r²SCAN+rVV10 run on anatase (TiO2)_8 containing 3 substitutional Sn at Ti positions, single SQS, relaxed to zero stress (remark: this method missed its lab check; these methods wrongly put other TiO2 phases below rutile) finished: relative phase energy E − E(rutile) = 93.5 meV per formula unit
HSE06 on r²SCAN+rVV10 geometries run on anatase (TiO2)_16 containing 1 substitutional Sn at Ti positions, cell relaxed at zero pressure (remark: the same calculation in r2SCAN+rVV10 missed its lab check; these methods wrongly put other TiO2 phases below rutile) finished: relative phase energy E − E(rutile) = -77.4 meV per formula unit
DFT-LDA run on TiO2 (α-PbO2 prototype, 8 f.u.) with 1 Al-for-Ti and 1 P-for-Ti substitutions, most favorable arrangement found, no external stress (remark: the same calculation in r2SCAN+rVV10 missed its lab check; these methods wrongly put other TiO2 phases below rutile; the α-PbO2-type cell's phonons weren't tested) finished: relative phase energy E − E(rutile) = -73.1 meV per formula unit
HSE06 on r²SCAN+rVV10 geometries run on TiO2 (structure type α-PbO2) with Ge-for-Ti substitution at a level of 1 Ge per 8 f.u., cell relaxed at zero pressure (remark: the same calculation in r2SCAN+rVV10 missed its lab check; these methods wrongly put other TiO2 phases below rutile; the α-PbO2-type cell's phonons weren't tested) finished: relative phase energy E − E(rutile) = -5.0 meV per formula unit
DFT (PBEsol) run on anatase-type TiO2 containing 1 oxygen vacancy and 2 Ti-site La for every 12 formula units, most favorable arrangement found, no external stress (remark: the same calculation in r2SCAN+rVV10 missed its lab check; the rutile cell is probably only metastable; the rutile cell is partly reconstructed; the rutile cell can't hold a distortion that may lower it; the anatase cell is partly reconstructed; these methods wrongly put other TiO2 phases below rutile) finished: relative phase energy E − E(rutile) = -82.7 meV per formula unit
DFT-LDA run on α-PbO2-type (TiO2)_8 cell with Sc occupying 1 and V occupying 1 of the Ti positions, most favorable arrangement found, no external stress (remark: the same calculation in r2SCAN+rVV10 missed its lab check; these methods wrongly put other TiO2 phases below rutile; the α-PbO2-type cell's phonons weren't tested) finished: relative phase energy E − E(rutile) = -41.7 meV per formula unit
HSE06 on r²SCAN+rVV10 geometries run on anatase TiO2 with 1 Ga for Ti and 1 interstitial Li in 8 formula units, lowest arrangement found, stress-free (remark: the same calculation in r2SCAN+rVV10 missed its lab check; these methods wrongly put other TiO2 phases below rutile) finished: relative phase energy E − E(rutile) = -117.4 meV per formula unit
DFT (PBEsol) run on Y/F co-substituted TiO2 (α-PbO2 type, 8 f.u., 1 Y replacing Ti and 1 F replacing O), most favorable arrangement found, no external stress (remark: the same calculation in r2SCAN+rVV10 missed its lab check; the α-PbO2-type cell is partly reconstructed; these methods wrongly put other TiO2 phases below rutile; the α-PbO2-type cell's phonons weren't tested) finished: relative phase energy E − E(rutile) = -28.0 meV per formula unit
r²SCAN+rVV10 run on Er/Ta co-substituted anatase TiO2 with 1 Er and 1 Ta on the Ti sublattice per 8 f.u., most favorable arrangement found, no external stress (remark: this method missed its lab check; these methods wrongly put other TiO2 phases below rutile) finished: relative phase energy E − E(rutile) = -2.9 meV per formula unit
DFT (PBEsol) run on Al/Ta co-substituted anatase TiO2 with 1 Al and 1 Ta on the Ti sublattice per 16 f.u., most favorable arrangement found, no external stress (remark: the same calculation in r2SCAN+rVV10 missed its lab check; these methods wrongly put other TiO2 phases below rutile) finished: relative phase energy E − E(rutile) = -46.6 meV per formula unit
HSE06 on r²SCAN+rVV10 geometries run on anatase (TiO2)_8 containing 3 substitutional Ge at Ti positions, single SQS, relaxed to zero stress (remark: the same calculation in r2SCAN+rVV10 missed its lab check; these methods wrongly put other TiO2 phases below rutile) finished: relative phase energy E − E(rutile) = -3.1 meV per formula unit
HSE06 on r²SCAN+rVV10 geometries run on TiO2 (α-PbO2 prototype, 8 f.u.) with 1 Ga-for-Ti and 1 P-for-Ti substitutions, most favorable arrangement found, no external stress (remark: the same calculation in r2SCAN+rVV10 missed its lab check; the α-PbO2-type cell is partly reconstructed; these methods wrongly put other TiO2 phases below rutile; the α-PbO2-type cell's phonons weren't tested) finished: relative phase energy E − E(rutile) = -25.0 meV per formula unit